Calculated properties

Task: estimate the r²SCAN result for a vacancy–Ca defect pair (V(O)–Ca(Al)) in α-Al₂O₃ [R-3c, No. 167] (energetically preferred configuration in each charge state) (remark: not checked against measurements).
Answer: ε(0/-1) − Ev 4.24 eV, pressure coefficient of ε(0/-1) − EV 5 meV/GPa and ∂(E_CBM − ε(0/-1))/∂P 45 meV/GPa

Task: estimate the HSE06 result for C incorporated on the O sublattice (C(O)) in monoclinic HfO₂ [P2₁/c, No. 14] (Wyckoff 4e, neighbour shell 3 × Hf + 1 × O, d_avg = 2.19 Å) (remark: an unsure finite-size correction; the host's gap may be too narrow).
Answer: ε(+6/+4) − Ev 2.20 eV and Ec − ε(+6/+4) 3.52 eV